Simulation summary

We ran r²SCAN+D3(BJ) on BTe [P-3m1, no. 164] and found that its strong-absorption edge at α = 10 × 10⁴ cm⁻¹ is 2.980 eV, its R(589 nm) is 29.30 %, its refractive index n (λ = 589 nm) is 3.361, its imaginary part of the refractive index at 589 nm is 0.000, its refractive index n (λ = 193 nm) is 1.894 and its imaginary part of the refractive index at 193 nm is 2.491.